Calculated properties

We ran PBEsol ΔSCF on r2SCAN+rVV10 geometries on a surface Ni atom (bonded to 4 Si, and to S of the adsorbate; 0.2 Å above the adsorbate-free surface's top heavy atom) beside intact adsorbed MeSH on bare NiSi(010), in the setting Pnma, whose b is the shortest axis (coverage 0.89 per nm²) (remark: its lab check passed, but had no case like this; the thin slab distorts; the surface is metastable, as it has a lower form; at best metastable, as a reacted form is lower) and found that its core-level Ni 2p3/2 binding-energy shift (relative to the substrate's own line) is -0.63 eV.